First-principles data

[r2SCAN+rVV10] rhombohedral KBO₂ (potassium metaborate) (#167): calculated bandgap energy = 4.82 eV
[r2SCAN] trigonal Be₂BN (#164): formation energy per atom = -0.47 eV/atom
[r2SCAN+rVV10] orthorhombic BaPr₄Pt₅ (#63): density = 11.08 g/cc, signed distance to the hull of all other phases (positive above) = 37 meV/atom, Fermi-level density of states = 0.57 per eV per atom
[r2SCAN] rhombohedral BiSbS₃ (#160): density = 5.38 g/cc, signed distance to the hull of all other phases (positive above) = 59 meV/atom, E_coh = 3.04 eV/atom
[r2SCAN] wurtzite-stannite Cu₂MgSiSe₄, temperature: 300: max. principal κL (300 K, BTE, r2SCAN) = 3.74 W m-1 K-1, directionally averaged lattice thermal conductivity κl at room temperature for a monoisotopic composition (Peierls–Boltzmann equation, r2SCAN) = 3.56 W m-1 K-1, proportion of heat-carrying phonon scattering due to four-phonon interactions in an r2SCAN BTE calculation at room temperature = 13 %, κ-weighted median phonon MFP (r2SCAN, BTE, 300 K) = 125.9 nm
[r2SCAN+D3] monoclinic BaN₂ (barium pernitride) (#15): transparency bandwidth above the lowest plasmon energy = 1.42 eV, width of the spectral range with hyperbolic behavior = 1.33 eV, chroma in the L*a*b* color space = 20, L* colour parameter = 83, a* value = -3, color coordinate b* = 20
[r2SCAN, from the optical spectrum] rhombohedral ScNbC₂ (#166): plasma frequency ωp of the free electrons = 3.44 eV
[r2SCAN] hexagonal Mg₆AuGa₂ (#189): total solar absorptance of a smooth, flat surface = 24 %, localized surface plasmon resonance quality factor −ε1/ε2 at 300 nm = 2.25, reflectance at 300 nm = 78 %, luminous transmittance in daylight (10 nm film) = 16 %, polarization contrast in reflectance at 300 nm = 1 points, median-to-maximum ratio of the plasma frequencies along the three principal axes = 0.77
[r2SCAN+rVV10] Pb2MoO5 (C2/m): εs = 18.3
[r2SCAN] monoclinic Y₅Pt₂ (#15): vF (rms) = 1.91 10⁵ m/s
[HSE06] orthorhombic Cs₂CdTiSe₄ (#70): calculated minimum direct band gap = 3.10 eV
[r2SCAN] Lu2In4O9 (P-3c1): density = 8.09 g/cc, signed distance to the hull of all other phases (positive above) = 38 meV/atom, E_coh = 5.40 eV/atom
[r2SCAN] orthorhombic Pd₅Al₃ (#55): calculated bandgap energy = 0.00 eV
[r2SCAN] monoclinic NbSe₄ (#15): mean atomic volume = 26.1 Å3/atom
[r2SCAN+D4, averaged at 300 K] 1T-platinum disulfide: avg. mh* = 0.80 m₀
[r2SCAN+D4] orthorhombic NbO₂Cl (niobium dioxide chloride) (#62): formation energy per atom = -2.52 eV/atom
[the Wannier-Mott model (on r2SCAN's masses and permittivity)] tetragonal NaMgSb (#129): a_exc (Wannier-Mott) = 22.1 angstrom, exciton binding energy Eb (Wannier–Mott model) = 0.043 eV
[PBEsol] tetragonal Sr₂CaHg₂ (#139), wavelength: 633, thickness: 10: lowest principal plasma energy = 3.13 eV, median-to-maximum ratio of the plasma frequencies along the three principal axes = 1, reflectance at 633 nm = 67 %, localized surface plasmon resonance quality factor −ε1/ε2 at 633 nm = 1.12, L* colour parameter = 81, a* value = 5
[PBE] tetragonal CaIrIn₅ (#123): mean atomic volume = 24.1 Å3/atom
[PBE] tetragonal Li₂TiNiAl₄ (#123): mean atomic volume = 14.4 Å3/atom
[r2SCAN] hexagonal MgNb₂B₆ (#191): 300 K resistivity of 8-nm-wide square nanowires calculated with the r²SCAN functional = 23.9 μΩ cm
[r2SCAN] Sr4GaGe3 (Pmm2): min. plasma freq. over all directions = 0.49 eV, max. eigenvalue of the ωp tensor = 2.95 eV, vF (rms) = 4.62 10⁵ m/s, ρλ product = 49.7 10⁻¹⁶ Ω m², ρλ figure of merit along the optimum axis = 28.4 10⁻¹⁶ Ω m², ρλ along the worst axis = 795.9 10⁻¹⁶ Ω m²
[r2SCAN] Zr3Mo2Al3B (P-62m): density = 6.17 g/cc, signed distance to the hull of all other phases (positive above) = 313 meV/atom, E_coh = 5.26 eV/atom, Fermi-level density of states = 0.83 per eV per atom
[r2SCAN+rVV10] tetragonal LiAgI₂ (#141): mean atomic volume = 27.5 Å3/atom